r2SCAN meta-GGA run on low-density amorphous InGaZnO4 (5.53 g/cm³), O atom (bonded to 3 In and 1 Zn; 2.89 Å from the defect) at an O vacancy with one H 2.7 Å away (charge -1; as H on metal; the missing O was bonded to 1 Ga and 2 Zn; the metals nearest to the vacant site are Ga at 1.4 Å, Zn at 1.8 Å, Ga at 2.9 Å, Zn at 3.4 Å and Ga at 3.7 Å) (remark: such values missed their lab check; a learned potential made the glass; metals trap two of the electrons, and in HSE06 such forms are almost never as stable as charge +1) finished: quadrupole coupling C_Q of ¹⁷O = -2.41 MHz, field-gradient asymmetry η = 0.59
rev-vdW-DF2 run on a single Zn adatom on monolayer MoSe2 (remark: the same calculation in r2SCAN+rVV10 missed its lab check on barriers) finished: hopping diffusion barrier in the easiest direction = 0.014 eV
r²SCAN+rVV10 run on ZrF4(-111) in the β phase, reaction ZrH3* + F* + SiH4(g) → ZrH4* + SiH3F(g) at a top Zr atom (originally bonded to 6 F), simulation cell with a 1.80 nm² cross-section parallel to the surface (remark: not checked against measurements) finished: reaction energy of the ligand's uptake = 0.35 eV
r2SCAN meta-GGA run on amorphous In-Ga-Zn oxide (In:Ga:Zn = 3:2:1), O atom (bonded to 2 In and 2 Zn; 3.25 Å from the defect) at an O vacancy (charge 0; the missing O was bonded to 1 In, 1 Ga and 1 Zn; nearest metals Zn at 1.5 Å, Ga at 1.7 Å, In at 2.5 Å, In at 3.1 Å and Ga at 3.4 Å) (remark: such values missed their lab check; a learned potential made the glass) finished: quadrupole coupling C_Q of ¹⁷O = -1.78 MHz, field-gradient asymmetry η = 0.54
r2SCAN meta-GGA run on P in place of Si at the coincident-lattice interface between the Si-terminated (111) face of NiSi2 and the O-terminated (0001) face of α-quartz SiO2, most compressed Si site, solute density 1/0.88 nm⁻², coincidence cell 7:4, twist 19.1°, ε(SiO2) = 2.4%, 2.4% (remark: not checked against measurements; an idealized interface, with no sites tried inside the SiO2; the partner has distorted) finished: segregation energy from a substitutional site in bulk NiSi2 (negative if bound) = 1.19 eV
PBEsol + non-self-consistent spin-orbit coupling on rescaled r²SCAN geometries run on Pd2Al3 in P-3m1, no. 164, free-standing 0.64 nm diameter [10-10] nanowire, 15-atom Al9Pd6 repeat unit, axial transport at 300 K (remark: not checked against measurements; partly reconstructed from the ideal cut) finished: ballistic conductance (Fermi level shifted by -0.2 eV) = 3.75 G₀, ballistic conductance (Fermi level shifted by -0.1 eV) = 3.45 G₀, ballistic conductance (Fermi level shifted by +0.1 eV) = 2.95 G₀, ballistic conductance (Fermi level shifted by +0.2 eV) = 1.61 G₀
optB86b-vdW on r²SCAN geometries run on Nb2N (niobium subnitride) in P-31m, no. 162, Rh diffusion by exchange with a vacancy, on the Nb sublattice, in a pair with one Nb vacancy (remark: not checked against measurements) finished: solute-vacancy binding energy (positive if they attract) = 0.49 eV
optB88-vdW//rev-vdW-DF2 run on Zr(N(CH3)2)4 adsorbed on Al-terminated D023-ZrAl3(110) (remark: the same calculation in rev-vdW-DF2 missed its lab check) finished: adsorption energy (negative if bound) = -2.67 eV, formation energy (against Zr(s), CH4(g), NH3(g) and H2(g)) = 2.84 eV
r2SCAN meta-GGA run on Mo (molybdenum) in Im-3m, no. 229, ordered alloy with Cd on 1 of 16 Mo sites, Mo15Cd cell in Pm-3m, no net charge, uniaxial-stress tension in [100], other stress components zero finished: distance between the Mo-Mo neighbours that the load stretches most (at 0% tensile strain) = 3.232 Å, distance between the Mo-Mo neighbours that the load stretches most (at 1% tensile strain) = 3.269 Å, distance between the Mo-Mo neighbours that the load stretches most (at 2.5% tensile strain) = 3.325 Å, distance between the Mo-Mo neighbours that the load stretches most (at 5% tensile strain) = 3.421 Å, distance between the Mo-Mo neighbours that the load stretches most (at 7.5% tensile strain) = 3.516 Å, distance between the Mo-Mo neighbours that the load stretches most (at 10% tensile strain) = 3.612 Å
r²SCAN+rVV10 run on slab model of the monoclinic ZrO2 (-111) surface (P21/c, free-standing, 6 cation layers), bare, doped with 1 N for O and 1 F for O per 44 Å² cell, dopants in the second cation layer (remark: not checked against measurements) finished: mean change on doping in the bond vectors of cation layer 1 (counted from the face near the dopants) = 0.13 Å, mean change on doping in the bond vectors of cation layer 2 (counted from the face near the dopants) = 0.14 Å, mean change on doping in the bond vectors of cation layer 3 (counted from the face near the dopants) = 0.03 Å, mean change on doping in the bond vectors of cation layer 4 (counted from the face near the dopants) = 0.01 Å, mean change on doping in the bond vectors of cation layer 5 (counted from the face near the dopants) = 0.00 Å, mean change on doping in the bond vectors of cation layer 6 (counted from the face near the dopants) = 0.00 Å
rev-vdW-DF2 run on a bilayer of SnSSe (Se-Sn-S from the bottom) on SnSSe (S-Sn-Se from the bottom) sliding from AbC AcB to AbC BaC stacking, sites lettered from the bottom, anions in capitals (remark: not checked against measurements) finished: lattice constant (fixed at the lone layer's) = 3.758 Å, change in the electrostatic potential step (vacuum above minus below) = -26.4 mV, switchable 2D polarization (half the magnitude of the change in the vertical dipole per area) = 0.117 pC/m, 2D elastic constant C11 of one layer = 66.6 N/m, 2D elastic constant C12 of one layer = 16.1 N/m
r²SCAN ΔSCF on r²SCAN+rVV10 geometries run on hydroxylated wurtzite ZnO(0001), with 5.6 bridging OH per nm², O atom (in C3H9O3Sn; bonded to C and Sn, and to Zn of the surface) of the adsorbed product of the step O-H* + Sn(OMe)4 → O-Sn(OMe)3* + MeOH, coverage 0.92 per nm² (remark: not checked against measurements; the slab has an unscreened polarization field; the product may have lower forms) finished: core-level O 1s binding-energy shift (relative to O bonded to C and Sn in gaseous Sn(OMe)4) = -2.48 eV, initial-state part of the O 1s shift (relative to O bonded to C and Sn in gaseous Sn(OMe)4) = -1.24 eV, final-state (screening) part of the O 1s shift (relative to O bonded to C and Sn in gaseous Sn(OMe)4) = -1.24 eV
HISS run on O vacancy with 2 La in place of Hf and Zr beside it near the interface of orthorhombic Hf0.5Zr0.5O2(100) on amorphous Al2O3, at a depth of 0.0 Å in amorphous Al2O3 from interface 1 (remark: one site in one model; shallow levels aren't counted) finished: stable charge with the Fermi level at the VBM of orthorhombic Hf0.5Zr0.5O2 = 0.00 e, stable charge with the Fermi level at the CBM of orthorhombic Hf0.5Zr0.5O2 = -2 e
DFT (PBEsol) run on α-cristobalite SiO2(101) surface with 4.9 single silanol groups per nm², band of the Si-O stretch of OH bonded to Si (mixed with the motion of the slab's own bonds; the higher in wavenumber of 2 such; one mode per cell) at the reacting site after the step O-HfCl3* + iPrOH → O-HfCl2(OiPr)* + HCl (earlier: HfCl4 binds at O-H and loses Cl as HCl), cell covering 1.6 square nanometres (remark: such values missed their lab check in r2SCAN+rVV10; another conformer than in r2SCAN+rVV10; the product may have lower forms) finished: harmonic wavenumber = 970 cm-1
r2SCAN meta-GGA run on polar orthorhombic (Pca21) HfO2 with Al on 3.12% of the cation sites and V on 3.12% of the cation sites, zero stress, single Hf30AlVO64 SQS cell, homogeneous polarization switching with polar and spacer layers interchanged (remark: the same calculation in r2SCAN+rVV10 missed its lab check; real films switch at far lower fields) finished: intrinsic coercive field from the path's steepest slope (forward) = 12.2 MV/cm, intrinsic coercive field from the path's steepest slope (backward) = 13.4 MV/cm
binary-encounter-Bethe (BEB) theory on G0W0 levels//ωB97X-D3(BJ) run on gaseous Si2, name: disilicon (remark: not checked against measurements) finished: total electron-impact ionization cross section at 50 eV = 9.02 Å², total electron-impact ionization cross section at 70 eV = 8.45 Å², total electron-impact ionization cross section at 100 eV = 7.43 Å², total electron-impact ionization cross section at 200 eV = 5.12 Å², total electron-impact ionization cross section at 500 eV = 2.70 Å², total electron-impact ionization cross section at 1000 eV = 1.56 Å²
r2SCAN meta-GGA run on a-InGaZnO (In:Ga:Zn = 2:3:1), In atom (neighbours O at 2.08, 2.09, 2.11, 2.16 and 2.29 Å; nearest metal Ga at 3.00 Å; 2.31 Å from the defect) at an O vacancy (charge +2; the missing O was bonded to 2 In and 2 Ga; nearest metals Ga at 2.1 Å, In at 2.3 Å, Ga at 2.4 Å, In at 2.7 Å and Ga at 3.3 Å) (remark: not checked against measurements; a learned potential made the glass; without the cell's charged background, about 0.2 eV higher per unit of positive charge; with the core hole its sign may differ) finished: initial-state In 1s binding-energy shift (relative to its element's mean in the defect-free film) = 0.44 eV, initial-state In 1s binding-energy shift (relative to the same atom without the defect) = 0.68 eV
r²SCAN+rVV10 run on GaAs(110) slab with a single H adsorbed on every top-layer As and a single OH on every top-layer Ga, band of the Ga-O stretch of O bonded to Ga and Si (mixed with the Si-O stretch of O bonded to Ga and Si; one mode per cell) at the reacting site after the step O-H* + SiMe3(NMe2) → O-SiMe3* + HNMe2, cell covering 1.4 square nanometres (remark: the product may have lower forms) finished: harmonic wavenumber = 499 cm-1, harmonic wavenumber with D in place of H = 471 cm-1
DD-PBE0 on HSE06 geometries run on monoclinic HfO2 in P21/c, W on Hf's site next to Zr on Hf's site, charge 0, spin 1, about C1 symmetry, nucleus: Hf with 7 O at 2.04 to 2.25 Å, 3.41 Å from the atom with the most spin (remark: hardly checked against measurements for such a metal; the isotropic part lacks core polarization) finished: isotropic ¹⁷⁷Hf hyperfine coupling a = 8.58 MHz, axial ¹⁷⁷Hf hyperfine coupling b (A∥ = a + 2b) = 0.29 MHz
ωB97M-V/SMD//B3LYP-D4 with no outer waters run on conversion of [VO2(OH)2]⁻ and C6H6O2 into [VO(C6H4O2)(OH)2(H2O)]⁻ in water, ligand, in any protonation state: catecholate (remark: not checked against measurements, and ωB97M-V/SMD's mean absolute error on binding constants is 9.3 log units) finished: log10 of the equilibrium constant at 25 °C = -3.6, standard Gibbs energy of reaction at 25 °C = 20.6 kJ/mol
r²SCAN+rVV10 run on Si(100)-(2×1):F with one F per dimer atom, etch step (*Si)2(*SiF)SiF + F(g) → (*Si)2SiF2 + *SiF• (F• breaking the Si-Si dimer bond; biaxially strained by -2%), computational cell spanning 1.14 nm² in the surface plane (remark: this method missed its lab check on barriers; for an etchant aimed at that atom, though a free one may go elsewhere; no saddle was found; semilocal DFT tends to lower or remove radicals' barriers) finished: activation barrier (from the start of the path) = 0.00 eV
optB88-vdW//rev-vdW-DF2 run on reaction Cu(hfac)(cod)* → Cu(hfac)* + cod* on Al-terminated θ-CuAl2(001) precovered with 13.7 H per nm², 1.83 nm² cell, cod: 1,5-cyclooctadiene, hfac: hexafluoroacetylacetonate (remark: the same calculation in rev-vdW-DF2 missed its lab check on clean surfaces' barriers; the barrier may be too high, as the path starts above the reactants' lowest state; the surface itself rearranges; the layer rearranges into a higher form than its reference, and a lower one may exist; may include a further rebuilding of the surface; the path may rise further; any barrier to entering the layer is left out; only an estimate, as no saddle converged; further bonds break past the saddle) finished: energy of the transition state relative to the gas-phase reactant = -2.35 eV
r2SCAN meta-GGA run on ZrB2 (zirconium boride) in P6/mmm, no. 191, dissolved Ga, element-rich limits at μi = μi(pure element) or where a vacancy formation energy reaches zero, other compounds neglected (remark: not checked against measurements; may not be converged with the cell's size; this route is in doubt) finished: equilibrium activation energy of diffusion as an interstitial, from its most stable site (Zr-rich) = 11.38 eV, equilibrium activation energy of diffusion as an interstitial, from its most stable site (B-rich) = 10.49 eV
HSE06 on r²SCAN geometries run on amorphous oxide of In and Zn in the atomic ratio 1:3, In atom (bonded to 4 O; 2.80 Å from the defect) at interstitial H (charge -1; as a hydroxyl; nearest metals Zn at 2.3 Å, Zn at 2.4 Å, Zn at 2.4 Å, In at 2.7 Å and Zn at 2.8 Å) (remark: such values missed their lab check, which had only other elements; a learned potential made the glass; it may ionize in a larger cell; metals trap two of the electrons, and in HSE06 such forms are almost never as stable as charge +1; includes a lasting rearrangement of the glass; the sign means little, as η is near 1) finished: quadrupole coupling C_Q of ¹¹⁵In = -169 MHz
optB86b-vdW on r²SCAN geometries run on IrO2 (iridium(IV) oxide) in P42/mnm, no. 136, dissolved Co, element-rich limits at μi = μi(pure element) or where a vacancy formation energy reaches zero, other compounds neglected (remark: the same calculation in r2SCAN missed its lab check; this route is in doubt) finished: equilibrium activation energy of diffusion by Ir vacancies, from its most stable site (Ir-rich) = 7.15 eV, equilibrium activation energy of diffusion by Ir vacancies, from its most stable site (O-rich) = 4.31 eV
r²SCAN ΔSCF run on cubic diamond (carbon), defect pair of S at a substitutional site and a H interstitial, charge -1, atom: S with 1 H at 1.28 Å and 4 C at 1.71 to 1.86 Å, part of the defect (remark: such values missed their lab check, which had only other elements; one k-point can split like atoms by about 0.3 eV) finished: core-level S 2p binding-energy shift (relative to S on C's site at charge +2) = -7.16 eV, initial-state part of the S 2p shift (relative to S on C's site at charge +2) = -6.68 eV, final-state (screening) part of the S 2p shift (relative to S on C's site at charge +2) = -0.48 eV
HSE06 hybrid DFT run on N_O near the a-HfO2/a-InGaZn4O7 interface, 6.5 Å deep in the a-InGaZn4O7 layer measured from interface 2, bonded to 1 Ga, 1 In and 2 Zn (remark: one site in one model; a metastable level; the glass itself may hold the carrier; includes a wider rearrangement of the stack; not converged with the cell's size; this method missed its lab check) finished: transition level above valence band of amorphous InGaZn4O7 (+2/+1) = 2.08 eV, transition level below conduction band of amorphous InGaZn4O7 (+2/+1) = 0.39 eV, transition level above valence band of amorphous HfO2 (+2/+1) = 2.12 eV, transition level below conduction band of amorphous HfO2 (+2/+1) = 3.44 eV, transition level above valence band of amorphous InGaZn4O7 (+1/0) = 1.66 eV, transition level below conduction band of amorphous InGaZn4O7 (+1/0) = 0.81 eV
HSE06 on r²SCAN+rVV10 geometries run on cubic rocksalt (B1) AlN with beryllium and hafnium substituting 25% and 25% of the cations, respectively, zero stress, one Al24Be12Hf12N48 special quasirandom structure (SQS) (remark: the same calculation in r2SCAN+rVV10 missed its lab check) finished: energy relative to the wurtzite phase = 192.9 meV per formula unit
rev-vdW-DF2 run on pristine W(110), band of the antisymmetric W-C stretch of C bonded to O and three W (mixed with the skeletal bend at C bonded to O and three W; the lower in wavenumber of 2 such; one mode per cell) at the reacting site after the step Mo(CO)6 → Mo(CO)5* + CO*, cell covering 1.1 square nanometres (remark: such values missed their lab check in r2SCAN+rVV10; the product may have lower forms) finished: harmonic wavenumber = 340 cm-1
HSE06 on r²SCAN geometries run on amorphous oxide of Ga and Zn in the atomic ratio 1:1, Ga atom (bonded to 4 O; 2.82 Å from the defect) at interstitial H (charge +1; as a hydroxyl; nearest metals Zn at 2.5 Å, Ga at 2.5 Å, Zn at 2.5 Å, Zn at 2.6 Å and Ga at 2.8 Å) (remark: such values missed their lab check; a learned potential made the glass; includes a lasting rearrangement of the glass) finished: quadrupole coupling C_Q of ⁷¹Ga = 19.0 MHz
optB88-vdW//rev-vdW-DF2 run on reaction SiH2I2* → SiHI2* + H* on Si-terminated C54-TiSi2(111) precovered with 3.9 (Cp) per nm², 1.82 nm² of surface per periodic cell (remark: the same calculation in rev-vdW-DF2 missed its lab check on clean surfaces' barriers; an adsorbed state may be short-lived; it may split as it lands; the layer has a lower arrangement that the search missed; the layer rearranges into a higher form than its reference, and a lower one may exist; only an estimate, as no saddle converged) finished: activation barrier from the adsorbed reactant = 1.37 eV
RPBE//r²SCAN+rVV10 run on fluorinated rutile SnO2(110), with 9.3 F per nm², reaction Sn(NH2)* + F* + NH3(g) → Sn(NH2)2* + HF(g) at a top Sn atom (originally bonded to 5 O and 1 F), 1.29 nm² cell (remark: not checked against measurements; a state may be metastable; sensitive to the slab's thickness) finished: reaction energy of the ligand's uptake = 2.55 eV